LDA run on orthorhombic TiNiSi4 (Amm2, #38) (remark: doubtful: it includes the strain energy of another functional's geometry) finished: enthalpy of formation = -0.22 eV atom⁻¹
r²SCAN run on monoclinic Co3RuSiGe (Pm, #6) (remark: doubtful: it includes the strain energy of another functional's geometry) finished: enthalpy of formation = -0.14 eV atom⁻¹
LDA run on TiC (P63mc) (remark: doubtful: it includes the strain energy of another functional's geometry) finished: enthalpy of formation = -0.37 eV atom⁻¹ [measured: TiC (NaCl type, Fm-3m): formation enthalpy -184.1 kJ/mol (298 K)]
optB88-vdW run on orthorhombic HfNb2TiO8 (Pmm2, #25) (remark: doubtful: it includes the strain energy of another functional's geometry) finished: enthalpy of formation = -3.10 eV atom⁻¹